gaseous CoF(iPr-amd), name: (N,N'-diisopropylacetamidinato)fluorocobalt | binary-encounter-Bethe (BEB) theory on G0W0 levels//ωB97X-D3(BJ) (remark: not checked against measurements) | maximum total electron-impact ionization cross section: 30.4 Å² | electron impact energy at maximum σ_ion: 84 eV
wurtzite AlN (P63mc), Si on Al's site next to a vacancy of N, net spin 1 μB at charge +1 and 0 μB at charge 0 | r2SCAN (remark: such barriers missed their lab check, and real ones can be far lower) | classical electron-capture energy barrier from the crossing of the configuration-coordinate curves, initial charge +1: 0.36 eV | Marcus activation energy for electron capture by the defect in charge state +1: 0.26 eV | classical thermal barrier for hole capture from the 1D configuration-coordinate model, starting charge state 0: 1.97 eV | non-radiative hole-capture barrier by Marcus theory, starting from charge state 0: 1.90 eV
alpha-quartz GeO₂ (P3₁21, no. 152), complex of substitutional Y on the Ge site and substitutional N on the O site (Y(Ge)–N(O)), charge 0, spin 1, about C1 symmetry, nucleus: O with 1 Ge at 1.71 Å and 1 Y at 2.09 Å, 2.82 Å from the atom with the most spin | r²SCAN on HSE06 geometries (remark: in a test radical the isotropic part was over 25% off the all-electron value) | a_iso(¹⁷O): -8.84 MHz | uniaxial hyperfine constant b of the oxygen-17 nucleus (A∥ = a + 2b): -3.55 MHz
bare, unpassivated (110) RuAl, Cl atom (in Cl3Nb; bonded to Nb; Cl-Nb 2.31 Å) of reacted NbCl5 (split into Cl3Nb (on Al and Ru) and 2 × Cl (on Al and Ru)), coverage = 1.00/nm2 | RPBE ΔSCF on r²SCAN+rVV10 geometries (remark: not checked against measurements; other products may be lower) | ΔE_B(Cl 2p3/2) + Φ(adsorbate-free surface), relative to the average over 5 Cl bonded to Nb in gaseous NbCl₅: -2.80 eV
As in place of one Ti atom 3.1 Å below the Si/Ti-terminated TiSi(210) surface, axes b < c < a, As relaxes off the site | RPBE on rescaled rev-vdW-DF2 geometries (remark: the same calculation in rev-vdW-DF2 missed its lab check on pure metals) | substitutional incorporation energy (As source: gaseous AsH₃ minus 3/2 H₂, Ti sink: crystalline Ti): 2.93 eV | segregation energy relative to the equivalent site 5.1 Å below the surface (negative if this site is favored): -0.53 eV
bixbyite In₂O₃ (Ia3̄, no. 206), N in an interstitial position (Nᵢ), total spin moment of 2 μB in the +1 charge state and 1 μB in the 0 charge state | DD-r²SCAN (remark: the host also self-traps holes; such values missed their lab check) | full width at half maximum of the emission band at 0 K for hole capture at charge 0: 0.51 eV
Ti₅Si₃ (P6₃/mcm, no. 193), Mn₅Si₃ structure, under uniaxial tensile stress along [0001] | r2SCAN | small-strain Young's modulus: 271 GPa
Zr(NMe2)4 adsorbed on GaN(0001), with OH on three in four of the top Ga atoms and H2O on the rest, coverage 0.95 per nm², reacted: ZrC8H26N4 (with H2 from the surface, on O) | ωB97M-V//r²SCAN+rVV10 (remark: not checked against measurements; the slab has an unscreened polarization field; the surface is metastable, as it has a lower form; other products may be lower) | reaction energy for chemisorption from the gas, with reaction at the surface (negative = exothermic): -3.58 eV
reaction Ir(acac)3* → Ir(CH₃C(O)CC(CH₃)O)(acac)2* + H* on Ir(211) precovered with 5.5 O per nm², 1.82 nm² cell, acac: acetylacetonate | harmonic transition-state theory on optB88-vdW//rev-vdW-DF2 (remark: the same calculation in rev-vdW-DF2 missed its lab check on clean surfaces' barriers; the layer rearranges into a higher form than its reference, and a lower one may exist; the search may have missed a lower arrangement of the layer; any barrier to entering the layer is left out; may be too fast, as any rise to the separated fragments isn't counted) | log10 of the reactive sticking coefficient at 300 °C, neglecting site blocking by the layer: 0.0
H-free a-SiO_xC_y with 9 at.% C (cell composition Si₄₂C₁₀O₆₄), reaction Si-C + HBr → Si-Br + H-C of one molecule with one Si-C bond, reactive Si–C bond of 1.97 Å, one chosen for a low product, attacked Si bound to 3 O and 1 C, leaving C bound to 4 Si, angles 100°, 110° and 111° to the bond | r²SCAN+rVV10 (remark: the glass is a bond-switching model) | zero-point energy correction to the pre-reaction complex energy (relative to the free gas and the empty glass): 0.04 eV | ZPE(products) − ZPE(free reactant molecule) − ZPE(empty glass): 0.17 eV
single-layer WS₂, one impact of a neutral 5 eV H atom, normal incidence, impact parameter 0.49 Å to a topmost S and 1.42 Å to W at 1.6 Å below the top, T = 0 K | r²SCAN molecular dynamics (remark: not checked against measurements; one trajectory, not a mean) | final kinetic energy of the scattered H atom: 4.68 eV | final-to-initial energy ratio of scattered H: 93.6 % | angle between the outgoing direction of the reflected H and the surface normal: 75 ° | H scattering angle on reflection (0 = undeflected): 105 °
NiSi₂ (Fm3̄m, no. 225), substitutional Nb on the Ni site (Nb(Ni)), chemical potentials bounded by the elemental phases or spontaneous vacancy formation, competing compounds not considered | PBEsol on r²SCAN geometries (remark: not checked against measurements) | solution energy of Nb under Ni-rich conditions, relative to bulk Nb: 2.85 eV | solution energy of Nb under Si-rich conditions, relative to bulk Nb: 1.50 eV
the gas-phase addition MoO2Cl2 + H2S → MoO(OH)(SH)Cl2 | PW6B95-D3(BJ)//ωB97X-D3(BJ) (remark: not checked against measurements) | ΔH_rxn at 298 K: 15.8 kJ/mol
the intermediate in the aqueous cleavage of the Si-O bond of Si(OH)3-OB(OH)2 (a cluster model of borosilicate glass) by OH⁻ with N(CH3)4⁺, 3 further explicit waters, etchant at 1 mol/L, its parts already together, associative path; at this point: adduct | B3LYP-D4/C-PCM | Si-O bond distance (bond to the leaving group): 1.783 Å
C dangling bond (backed by three C, a C on a Si site of the top layer) with added SH near the interface of SiO2 on the polar faces of 4H-SiC (model 4), 1.1 Å inside 4H-SiC from interface 1, SiO₂/4H-SiC on the (0001) Si face | HISS (remark: one site in one model; the site was built around H, so may be tight; a lower structure may be missing; its depth differs with its charge; not checked against measurements) | E_bind (>0 = bound) relative to free SH•, charge +1 before and after: 0.23 eV | E_bind (>0 = bound) relative to free SH•, charge 0 before and after: 1.81 eV | binding energy (positive if bound) relative to a free SH radical (Fermi level at mid-gap of 4H-SiC): 1.81 eV | binding energy (positive if bound) relative to a free SH radical (Fermi level at the CBM of 4H-SiC): 1.81 eV
amorphous In-Ga-Zn oxide (In:Ga:Zn = 1:2:1), O atom (bonded to 3 Ga; 3.59 Å from the defect) at interstitial H (charge -1; as a hydroxyl; nearest metals Ga at 2.4 Å, Zn at 2.6 Å, In at 3.0 Å, Ga at 3.1 Å and Ga at 3.5 Å) | HSE06 on r²SCAN geometries (remark: such values missed their lab check; a learned potential made the glass; it may ionize in a larger cell; metals trap two of the electrons, and in HSE06 such forms are almost never as stable as charge +1) | C_Q(¹⁷O): 4.61 MHz